DFT results

NbRu2Al in Fm-3m
functional: HSE12
density of states within about 0.4 eV of the Fermi level: 0.013 states/eV per atom

YAu<sub>4</sub> in C2/m, No. 12
functional: r²SCAN+SOC
density of states within about 0.4 eV of the Fermi level: 0.268 states/eV per atom

TaNi6Zn in P4/mmm, Sn substituting for Ta, 1 in 4
functional: GGA-PBEsol
density of states within about 0.4 eV of the Fermi level: 0.951 states/eV per atom
spin polarisation near the Fermi level: -8.15 %
net spin moment of the cell: 1.302 μB
largest spin moment on one atom: 0.126 μB

Zr3TiN4 in C2/m, O substituting for N (next to 2 Ti and 4 Zr), 6.25% O
functional: HSE06
density of states within about 0.4 eV of the Fermi level: 0.300 states/eV per atom

D022 VAl3 in I4/mmm
functional: OFR2
density of states within about 0.4 eV of the Fermi level: 0.271 states/eV per atom

Cu<sub>4</sub>SnSb in F-43m, No. 216, As dopant on a Sn site, 1 in 4
functional: r²SCAN
density of states within about 0.4 eV of the Fermi level: 0.335 states/eV per atom

Co<sub>6</sub>ZrSi<sub>4</sub> in P-6m2, No. 187, neutral interstitial H atom, 33-atom cell
functional: HSE06
density of states within about 0.4 eV of the Fermi level: 0.314 states/eV per atom

Hf<sub>5</sub>Co<sub>2</sub>Pt in Fmmm, No. 69, Ir dopant on a Co site, 1 in 8
functional: r²SCAN
density of states within about 0.4 eV of the Fermi level: 0.959 states/eV per atom

Ca<sub>2</sub>RuZn<sub>3</sub> in R-3m, No. 166, Na dopant on a Ca site, 1 in 8
functional: GGA-PBEsol
density of states within about 0.4 eV of the Fermi level: 0.468 states/eV per atom

Pd2NiAu in P4/mmm, Hg substituting for Au, 1 in 8
functional: r²SCAN-L
density of states within about 0.4 eV of the Fermi level: 0.888 states/eV per atom
net spin moment of the cell: 10.54 μB
largest spin moment on one atom: 0.908 μB

tantalum monoboride (TaB) in P2<sub>1</sub>/m, No. 11
functional: LDA
density of states within about 0.4 eV of the Fermi level: 0.219 states/eV per atom

Cs<sub>4</sub>PtO<sub>4</sub> in I4/m, No. 87, F dopant on an O site, 1 in 16
functional: HSE06
density of states within about 0.4 eV of the Fermi level: 0.271 states/eV per atom